When Ti7Ta intermetallic (space group Amm2) is calculated with r²SCAN (remark: the magnetic order is undecided), the net magnetization is 0.0 Bohr magnetons per atom. We ran r2SCAN+rVV10 on LiRaN (space group P213) and found that its net magnetization is 0.0 Bohr magnetons per atom. We ran r²SCAN on the scandium iridium sulfide ScIrS3 (space group R-3) and found that its net magnetization is 0.0 Bohr magnetons per atom. When Ta3O5F4 (space group P2_1) is calculated with r²SCAN, the net magnetization is 0.0 Bohr magnetons per atom. We ran r2SCAN+rVV10 on sulvanite-type Cu3TaSe4 and found that its net magnetization is 0.0 Bohr magnetons per atom. When Pb5MnTi4O15 (space group P4) is calculated with r²SCAN (remark: the magnetic order is undecided), the net magnetization is 0.1 Bohr magnetons per atom. We ran r2SCAN+U on ErCuO2 (space group P63/mmc) (remark: 4f moments left out) and found that its net magnetization is 0.0 Bohr magnetons per atom. We ran r2SCAN+rVV10 on KMgHF2 (space group Pmma) and found that its net magnetization is 0.0 Bohr magnetons per atom. We ran r2SCAN+rVV10 on KIn3Se4 (space group I422) and found that its net magnetization is 0.0 Bohr magnetons per atom. We ran HSE on the strontium bismuth oxide SrBi2O4 (space group C2/m) and found that its net magnetization is 0.0 Bohr magnetons per atom. We ran GGA-PBEsol on the titanium indium nitride Ti3InN (space group Pm-3m) and found that its net magnetization is 0.0 Bohr magnetons per atom. When the scandium molybdenum nitride Sc2MoN4 (space group Fd-3m) is calculated with r²SCAN, the net magnetization is 0.0 Bohr magnetons per atom.